Simulation summary

Within DFT (LDA), ZrSc₂As₂Se₂ (space group Pmmm, orthorhombic) (+2% biaxial strain in the (001) plane) is found to have a volume of 21.9 Å^3/atom.

Within DFT-PBE, PbGeCSe (space group P3m1, trigonal) (on the lattice of PbSnCSe) (remark: doubtful) is found to have a DOS within ~0.2 eV of E_F of 0.105 states/eV per atom.